First-principles data

Hf(HN(CH3)2)(N(CH3)2)3(NH) adsorbed on Hf/N-terminated HfN(100) | rev-vdW-DF2 (remark: the program warned about an electronic state) | nearest surface N distance from adsorbate Hf: 2.15 angstrom | minimum Hf(ads)-Hf(surf) bond distance: 3.16 angstrom | nearest surface Hf distance from adsorbate N: 2.12 angstrom | longest Hf-N bond length in the adsorbate: 2.47 angstrom | longest C-N bond length in the adsorbate: 1.48 angstrom
the gas-phase dissociative electron attachment e⁻ + HfCpMe2 → HfMe2⁻ + Cp | ωB97M-V//ωB97X-D3(BJ) (remark: not checked against measurements) | thermodynamic threshold energy at 0 K: 4.11 eV
clean Cu(111), ordered monolayer of the thiol C6H6S (R-SH → RS* + ½ H2, R = phenyl), molecular coverage 5.21 nm⁻², 2 per periodic cell | BEEF-vdW on rev-vdW-DF2 geometries (remark: not checked against measurements) | work function of the bare surface: 4.99 eV
low-density amorphous InGaZnO4 (5.53 g/cm³), Ga atom (bonded to 4 O; 3.51 Å from the defect) at interstitial H (charge -1; as H on metal; nearest metals In at 1.7 Å, Ga at 2.9 Å, In at 2.9 Å, Ga at 3.4 Å and Ga at 3.5 Å) | LAK on r²SCAN geometries (remark: such values missed their lab check; a learned potential made the glass; usually not the lowest form at this charge; includes a lasting rearrangement of the glass) | ⁷¹Ga quadrupole coupling C_Q (eQV_zz/h): 18.4 MHz